First-principles data

cubic Br3CsSn; PBEsol; modulus of rigidity (Hill average) 9.40 GPa; isotropic Young's modulus in the Voigt–Reuss–Hill (VRH) scheme 24.79 GPa; elastic tensor component C11 53.36 GPa; elastic tensor component C12 7.39 GPa; elastic tensor component C44 4.64 GPa
Co5Fe4Pt (Cmmm), +1% uniaxial strain along [001], other dimensions held; PBEsol; D(E) averaged from about 0.2 eV below to about 0.2 eV above EF 0.965 states/eV per atom; near-EF spin polarization -64.64 %; highest spin magnetic moment among all atomic sites 2.589 μB; ΔE vs. the undeformed cell 1.274 meV atom⁻¹; σ_uniaxial (tensile > 0) 3.736 GPa
ZrTi3O8 (C2/m), +1% biaxial strain in the (001) plane; PET-MAD-S 1.6 (machine-learned potential); ΔE vs. the undeformed cell 2.079 meV atom⁻¹; direction-averaged in-plane stress σip (positive for tension) 3.094 GPa
BInN2 (P3m1); LDA; atomic volume 10.2 Å³/atom
CuPt-ordered GaInSb2, -1% biaxial strain in the (11-20) plane; PET-OMat-S (machine-learned potential); ΔE vs. the undeformed cell 1.596 meV atom⁻¹; direction-averaged in-plane stress σip (positive for tension) -0.791 GPa
BGa5N4P2 (P3m1); HSE06; theoretical band-gap energy 0.00 eV
LiNaNbO6Ta (R3), +3.6% biaxial strain in the (0001) plane; PBE; a-axis lattice constant 5.583 Å; lattice parameter c 13.72 Å; density 5.380 g/cm³; average nearest-neighbor distance 1.998 Å; d_min(Li–first shell) 2.192 Å; largest Li–ligand distance in the first coordination shell 2.483 Å
rock-salt MgO; r2SCAN; ΔEf -3.04 eV per atom [lab value: formation enthalpy = -143.84 kcal/mol (fcc, 298 K)]